ScSi2 in Cmcm | r2SCAN+D3(BJ) | theoretical E_g 0.00 eV
Y5ScIn2O2 in Amm2 | DFT (PBEsol) | theoretical E_g 0.00 eV